Computed values

HSEsol run on VMo4GeSi2 (space group I4/mcm, tetragonal), (101) surface plane, 8.6-Å-thick slab (remark: doubtful: it includes the strain energy of another functional's geometry) finished: specific surface energy = 2.53 J/m2
GGA-PBEsol run on Co5Pd (space group P-3m1), (11-20) surface, 7.6 Å film finished: specific surface energy = 2.41 J/m2
GGA-PBEsol run on Mg2Zn2Se3Te (space group Cm, monoclinic), (010) surface plane, 4.2-Å-thick slab finished: specific surface energy = 0.35 J/m2
r2SCAN+rVV10 run on Ti3Cu (space group P4/mmm, tetragonal), (110) surface plane, 4.0-Å-thick slab finished: specific surface energy = 2.05 J/m2